Computed values

We ran HSE06 hybrid DFT on Cs₃Rb₃Te₂Se₄ in P6̄2m and found that its calculated direct band gap is 1.70 eV, its calculated band gap with SOC is 1.22 eV and its calculated smallest same-k valence-to-conduction gap with SOC is 1.64 eV.

When Gd2CoZnAs2O2 in P-4m2 is calculated with r2SCAN meta-GGA, the calculated direct band gap is 0.49 eV.

We ran HSE06 hybrid DFT on Cs2NaNbBr6 in Fm-3m and found that its calculated direct band gap is 1.74 eV.

When PbBiF₅ in P1 is calculated with r2SCAN meta-GGA, the calculated direct band gap is 5.01 eV and the calculated band gap with SOC is 3.98 eV.

We ran HSE06 hybrid DFT on lithium yttrium borohydride (LiY(BH₄)₄) in P4̄2m and found that its calculated direct band gap is 7.25 eV and its calculated band gap with SOC is 6.93 eV.

We ran HSE06 hybrid DFT on C₁₀H₇Cu₃I₂N₂S in C2/m and found that its calculated direct band gap is 2.52 eV, its calculated band gap with SOC is 2.37 eV and its calculated smallest same-k valence-to-conduction gap with SOC is 2.47 eV.

We ran HSE06 hybrid DFT on LiPbSeI in R3m and found that its calculated direct band gap is 2.44 eV, its calculated band gap with SOC is 1.76 eV and its calculated smallest same-k valence-to-conduction gap with SOC is 1.76 eV.

When LiCo(SO4)F in P-1 is calculated with HSE06 hybrid DFT, the calculated direct band gap is 4.97 eV.

We ran HSE06 hybrid DFT on montroydite (mercury oxide) and found that its calculated direct band gap is 2.86 eV, its calculated band gap with SOC is 2.37 eV and its calculated smallest same-k valence-to-conduction gap with SOC is 2.84 eV. Experiment gives it a band gap of 1.9 eV (montroydite).

When Cs3Au2F in Cmcm is calculated with HSE06 hybrid DFT, the calculated direct band gap is 2.56 eV, the calculated band gap with SOC is 2.53 eV and the calculated smallest same-k valence-to-conduction gap with SOC is 2.53 eV.

We ran HSE06 hybrid DFT on SnVBr₄ in P2/m and found that its calculated direct band gap is 2.69 eV and its calculated band gap with SOC is 2.65 eV.

We ran r2SCAN+rVV10 on Tl₂CeS₃ in C2/m and found that its calculated direct band gap is 0.56 eV and its calculated band gap with SOC is 0.46 eV.